First-principles data

compound, method, remark, Ea for hopping along the fast-diffusion direction [eV]
O_1 on Zn(0001), PBEsol, the same calculation in r2SCAN+rVV10 missed its lab check on barriers, 0.645
single Co adatom on monolayer WSe2 under 1.5% of biaxial tension, r2SCAN+rVV10, "this method missed its lab check on barriers; a lower route may have been missed; the adatom is metastable, as it's lower once it enters or rearranges the surface; it may sink or react before it hops", 0.912